Calculated properties

1. bare W(110), reaction WOCl4 → WOCl3* + Cl* at a full inhibitor layer of butanethiol (bound by BuSH → C4H9S* + ½ H2; 6.1 per nm²), 1.48 nm² cell, gas at 10 Pa: transition-state theory on r2SCAN+rVV10 (remark: not checked against measurements; from a constrained structure, not a true saddle; the adsorbed precursor is ionized, so this holds only at about one per cell; the inhibitors move aside, over an unknown barrier; the top may be a constrained point on the way into the layer; the top of the way in, as none of the reaction's own was located; with estimated vibrations) Arrhenius Ea of the reaction from the adsorbed state at 400 °C 3.31 eV, log10 of the first-order pre-exponential factor for reaction of the adsorbed species in s⁻¹ at 400 °C 12.2, log10 of the first-order rate constant for reaction of the adsorbed species, in s⁻¹, at 400 °C -12.6
2. hydroxylated m-HfO2(-111) (2.3 terminal OH/nm², 2.3 bridging OH/nm²), reaction O-H* + RuCp2 → O-Ru(C5H5)* + CpH (RuCp2 = bis(cyclopentadienyl)ruthenium), surface cell area 1.31 nm², p = 10 Pa: transition-state theory on r2SCAN+rVV10 (remark: this method missed its lab check on sticking probabilities; the reference surface relaxed to a lower form) Arrhenius Ea of the reaction from the adsorbed state at 250 °C 1.90 eV, log10 of the first-order pre-exponential factor for reaction of the adsorbed species in s⁻¹ at 250 °C 12.1, log10 of the first-order rate constant for reaction of the adsorbed species, in s⁻¹, at 250 °C -6.2, common logarithm of the rate coefficient for the reverse process (per second) at 250 °C 8.7, base-10 logarithm of the reactive sticking coefficient, 250 °C -15.5
3. SiO2(101) in the α-cristobalite phase functionalized with Si-H groups at 4.9 nm⁻², reaction Si-H* + Hf(MeCp)2Me(OMe) → Si-OMe* + HfH(MeCp)2Me (Hf(MeCp)2Me(OMe) = methoxo(methyl)bis(methylcyclopentadienyl)hafnium), surface cell area 1.63 nm², p = 10 Pa: transition-state theory on r2SCAN+rVV10 (remark: this method missed its lab check on sticking probabilities; a lower path may exist) Arrhenius Ea of the reaction from the adsorbed state at 250 °C 1.11 eV, log10 of the first-order pre-exponential factor for reaction of the adsorbed species in s⁻¹ at 250 °C 10.0, log10 of the first-order rate constant for reaction of the adsorbed species, in s⁻¹, at 250 °C -0.7, common logarithm of the rate coefficient for the reverse process (per second) at 250 °C 3.0, base-10 logarithm of the reactive sticking coefficient, 250 °C -14.1